According to harmonic transition-state theory on RPBE//rev-vdW-DF2, the reaction Ta((CH3)3CN)(N(CH3)2)2* → Ta((CH3)3CN)(N(CH3)2)* + N(CH3)2* on Al-terminated Al3Ta(110) has a log10 of the forward rate coefficient in s⁻¹ at 200 °C of 5.5, a log10 of the forward rate coefficient in s⁻¹ at 300 °C of 6.9, a log10 of the forward rate coefficient in s⁻¹ at 400 °C of 7.8 and a log10 of the reverse reaction rate per site in s⁻¹ at unit coverages and 300 °C of 1.8.
At the harmonic transition-state theory on rev-vdW-DF2 level, hydrogen abstraction from HCOOH* by hfac* yielding HCOO* and Hhfac* on the (111) face of rhodium (Hhfac: hexafluoroacetylacetone (enol), hfac: hexafluoroacetylacetonate) (remark: this method missed its lab check on barriers; a lower minimum lies just before the saddle) shows a log10 of the site-normalized forward rate constant in s⁻¹ at unit coverages, 200 °C of 13.0, a log10 of the site-normalized forward rate constant in s⁻¹ at unit coverages, 300 °C of 13.0 and a log10 of the site-normalized forward rate constant in s⁻¹ at unit coverages, 400 °C of 12.9.
At the harmonic transition-state theory on rev-vdW-DF2 level, splitting of an adsorbed CN species into atomic C and atomic N, both adsorbed on W(110) (remark: this method missed its lab check on barriers) shows a log10 of the forward rate coefficient in s⁻¹ at 200 °C of -2.3, a log10 of the forward rate coefficient in s⁻¹ at 300 °C of 0.4, a log10 of the forward rate coefficient in s⁻¹ at 400 °C of 2.3 and a log10 of the reverse reaction rate per site in s⁻¹ at unit coverages and 300 °C of -5.5.
According to harmonic transition-state theory on rev-vdW-DF2, N–O bond scission of NO* to N* + O* over Ru(0001) (remark: this method missed its lab check on barriers) has a log10 of the forward rate coefficient in s⁻¹ at 200 °C of 3.7, a log10 of the forward rate coefficient in s⁻¹ at 300 °C of 5.3, a log10 of the forward rate coefficient in s⁻¹ at 400 °C of 6.4 and a log10 of the reverse reaction rate per site in s⁻¹ at unit coverages and 300 °C of -14.8.
According to harmonic transition-state theory on optB88-vdW//rev-vdW-DF2, the reaction SiCl* → Cl* + Si* on Si-terminated C49-TiSi2(021) (axes a < c < b) (remark: the same calculation in rev-vdW-DF2 missed its lab check on barriers) has a log10 of the forward rate coefficient in s⁻¹ at 200 °C of 4.7, a log10 of the forward rate coefficient in s⁻¹ at 300 °C of 6.0, a log10 of the forward rate coefficient in s⁻¹ at 400 °C of 7.0 and a log10 of the reverse reaction rate per site in s⁻¹ at unit coverages and 300 °C of 4.1.
At the harmonic transition-state theory on r²SCAN+rVV10//rev-vdW-DF2 level, Al(C2H5)3Cl(ads) → Al(C2H5)3(ads) + Cl(ads) on Al-terminated θ-phase CuAl2(001) (remark: the same calculation in rev-vdW-DF2 missed its lab check on barriers; the saddle is mainly another motion than the bond's breaking) shows a log10 of the forward rate coefficient in s⁻¹ at 200 °C of 8.5, a log10 of the forward rate coefficient in s⁻¹ at 300 °C of 9.2, a log10 of the forward rate coefficient in s⁻¹ at 400 °C of 9.7 and a log10 of the reverse reaction rate per site in s⁻¹ at unit coverages and 300 °C of 8.3.
According to harmonic transition-state theory on optB88-vdW//rev-vdW-DF2, the reaction Ti(HN(CH3)2)(N(CH3)2)2Cp(NH)* → Ti(N(CH3)2)2Cp(NH)* + HN(CH3)2* on N/Ti-terminated TiN(100) (remark: the same calculation in rev-vdW-DF2 missed its lab check on barriers; the barrier may be far too high, as the path may not begin at the reactant's lowest pose) has a log10 of the forward rate coefficient in s⁻¹ at 200 °C of -0.1, a log10 of the forward rate coefficient in s⁻¹ at 300 °C of 2.5, a log10 of the forward rate coefficient in s⁻¹ at 400 °C of 4.3 and a log10 of the reverse reaction rate per site in s⁻¹ at unit coverages and 300 °C of -3.0.
According to harmonic transition-state theory on optB88-vdW//rev-vdW-DF2, the surface reaction CHCCHCHCC_ads → CCCHCHCC_ads + H_ads on single-crystal Mo(111) (remark: the same calculation in rev-vdW-DF2 missed its lab check on barriers) has a log10 of the forward rate coefficient in s⁻¹ at 200 °C of 8.1, a log10 of the forward rate coefficient in s⁻¹ at 300 °C of 9.0, a log10 of the forward rate coefficient in s⁻¹ at 400 °C of 9.6 and a log10 of the reverse reaction rate per site in s⁻¹ at unit coverages and 300 °C of 5.9.
According to harmonic transition-state theory on rev-vdW-DF2, the reaction CH3N* → CH2N* + H* on Al-terminated Al3Ti(110) (remark: this method missed its lab check on barriers) has a log10 of the forward rate coefficient in s⁻¹ at 200 °C of 2.7, a log10 of the forward rate coefficient in s⁻¹ at 300 °C of 4.5, a log10 of the forward rate coefficient in s⁻¹ at 400 °C of 5.7 and a log10 of the reverse reaction rate per site in s⁻¹ at unit coverages and 300 °C of 8.3.
At the harmonic transition-state theory on RPBE//rev-vdW-DF2 level, Ta(CH3)2(NH3)Cl2(ads) → Ta(CH3)2(NH2)Cl2(ads) + H(ads) on ε-TaN(10-11) (N termination) (remark: further bonds break past the saddle) shows a log10 of the forward rate coefficient in s⁻¹ at 200 °C of 3.4, a log10 of the forward rate coefficient in s⁻¹ at 300 °C of 5.0, a log10 of the forward rate coefficient in s⁻¹ at 400 °C of 6.2 and a log10 of the reverse reaction rate per site in s⁻¹ at unit coverages and 300 °C of -3.0.
According to harmonic transition-state theory on optB88-vdW//rev-vdW-DF2, the splitting of CH3NCH* into CH3N* and CH* on the RuAl(100) surface with aluminum as the outermost layer (remark: the same calculation in rev-vdW-DF2 missed its lab check on barriers) has a log10 of the forward rate coefficient in s⁻¹ at 200 °C of -0.4, a log10 of the forward rate coefficient in s⁻¹ at 300 °C of 2.0, a log10 of the forward rate coefficient in s⁻¹ at 400 °C of 3.8 and a log10 of the reverse reaction rate per site in s⁻¹ at unit coverages and 300 °C of 6.9.
According to harmonic transition-state theory on optB88-vdW//rev-vdW-DF2, CH2CHCCH* dissociation to CHCHCCH* + H* on Si-terminated IrSi(011) (cell axes ordered b < a < c) (remark: the same calculation in rev-vdW-DF2 missed its lab check on barriers) has a log10 of the forward rate coefficient in s⁻¹ at 200 °C of 6.6, a log10 of the forward rate coefficient in s⁻¹ at 300 °C of 7.7, a log10 of the forward rate coefficient in s⁻¹ at 400 °C of 8.5, a log10 of the reverse reaction rate per site in s⁻¹ at unit coverages and 300 °C of 7.5 and a reactive sticking coefficient at 300 °C (log10) of 0.0.